Computed values

Ti + Ba system (two neutral atoms in free space), lowest-energy state found, separate α and β spatial orbitals
functional: scalar-relativistic r²SCAN
N_α − N_β at R = 1.4 Å: 4
N_α − N_β at R = 1.5 Å: 4
N_α − N_β at R = 1.6 Å: 4
N_α − N_β at R = 1.8 Å: 4
N_α − N_β at R = 2 Å: 4
N_α − N_β at R = 2.2 Å: 4